Q: What does r2SCAN+rVV10 give for Tl2ThSnTe4 in C2/m, #12?
A: The density is 7.37 g/cm³, the energy above competing phases is 6 meV/atom and the cohesive energy is 3.83 eV/atom.

Q: What does r²SCAN give for CeOsPN in P4/nmm?
A: The density is 9.94 g/cm³, the energy above competing phases is -30 meV/atom and the states at Fermi level is 0.39 per eV per atom.

Q: What does r²SCAN give for rhombohedral KAsF6?
A: The density is 3.04 g/cm³ and the energy above competing phases is 18 meV/atom.

Task: estimate the r²SCAN result for beta-Si3N4 in P63/m, #176.
Answer: density 3.20 g/cm³, energy above competing phases -500 meV/atom and cohesive energy 6.02 eV/atom
Measurements on it find a density of 3200 kg/m³, or 3.2 g/cm³ (β). Measurements on Si3N4 (hexagonal) find a cohesive energy of 5.93 eV per atom (atomization energy from thermochemical data at 298 K).

Task: estimate the r2SCAN+rVV10 result for Tl2Ge2Te3 in C2, #5.
Answer: density 6.92 g/cm³ and cohesive energy 3.01 eV/atom

Task: estimate the r²SCAN result for La3InO6 in Cmc21.
Answer: density 6.33 g/cm³, energy above competing phases 29 meV/atom and cohesive energy 6.33 eV/atom

Q: What does r²SCAN give for NaGaCr2O8 in C2/m, #12?
A: The density is 3.43 g/cm³, the energy above competing phases is -32 meV/atom and the cohesive energy is 4.73 eV/atom.

Q: What does r²SCAN give for Nb4Re3Sn in Im-3m, #229?
A: The density is 12.86 g/cm³, the energy above competing phases is 248 meV/atom, the cohesive energy is 6.51 eV/atom and the states at Fermi level is 0.76 per eV per atom.

Task: estimate the r2SCAN+rVV10 result for K2CuVO5 in P21/m, #11.
Answer: density 3.07 g/cm³, energy above competing phases 60 meV/atom and cohesive energy 4.72 eV/atom

Q: What does r²SCAN give for PtTlAs in P213, #198?
A: The density is 11.87 g/cm³, the energy above competing phases is 141 meV/atom, the cohesive energy is 3.76 eV/atom and the states at Fermi level is 0.502 per eV per atom.

Q: What does r²SCAN give for Sc3PbN in Pm-3m, #221?
A: The density is 6.61 g/cm³, the energy above competing phases is 10 meV/atom, the cohesive energy is 5.13 eV/atom and the states at Fermi level is 0.62 per eV per atom.

Task: estimate the r²SCAN result for KZn2(BO3)Cl2 in R32.
Answer: density 2.67 g/cm³, energy above competing phases -13 meV/atom and cohesive energy 4.39 eV/atom

Q: What does r2SCAN+rVV10 give for spinel Y2CdSe4 in Fd-3m?
A: The density is 5.05 g/cm³, the energy above competing phases is 3 meV/atom and the cohesive energy is 4.74 eV/atom.

Task: estimate the r2SCAN+rVV10 result for Y3Si3Cl2 in C2/m, #12.
Answer: density 4.04 g/cm³, energy above competing phases 16 meV/atom, cohesive energy 5.20 eV/atom and states at Fermi level 0.32 per eV per atom

Q: What does GGA-PBEsol give for Ba3TiAu4 in I-43m, #217?
A: The density is 9.50 g/cm³ and the states at Fermi level is 0.98 per eV per atom.

Q: What does r²SCAN give for Y3Ni in Pnma, #62?
A: The density is 5.07 g/cm³, the energy above competing phases is -11 meV/atom, the cohesive energy is 4.46 eV/atom and the states at Fermi level is 0.94 per eV per atom.

Task: estimate the r²SCAN result for MnSn2F6 in Ccc2, #37.
Answer: density 4.89 g/cm³, energy above competing phases 31 meV/atom and cohesive energy 4.20 eV/atom

Q: What does r2SCAN+rVV10 give for LuI2Br in C2, #5?
A: The density is 5.47 g/cm³, the energy above competing phases is 8 meV/atom and the cohesive energy is 3.95 eV/atom.

Q: What does r2SCAN+rVV10 give for KPbHS2 in Cm, #8?
A: The density is 4.28 g/cm³ and the cohesive energy is 3.29 eV/atom.

Task: estimate the r²SCAN result for TlPb4CuTe5 in I-4.
Answer: density 7.86 g/cm³, energy above competing phases 41 meV/atom and cohesive energy 2.99 eV/atom

Task: estimate the r2SCAN+rVV10 result for Sr2SiSe3S in P21, #4.
Answer: density 4.22 g/cm³, energy above competing phases 5 meV/atom and cohesive energy 4.52 eV/atom

Task: estimate the r²SCAN result for Zr3Mo3GeP2 in P-62m.
Answer: density 7.78 g/cm³, energy above competing phases 72 meV/atom, cohesive energy 5.82 eV/atom and states at Fermi level 0.61 per eV per atom

Q: What does r²SCAN give for V2PN in P63/mmc?
A: The density is 5.53 g/cm³, the cohesive energy is 5.37 eV/atom and the states at Fermi level is 0.605 per eV per atom.

Task: estimate the GGA-PBE result for MoMn2B4 in Immm, #71.
Answer: density 6.94 g/cm³, energy above competing phases 5 meV/atom, cohesive energy 6.05 eV/atom and states at Fermi level 0.31 per eV per atom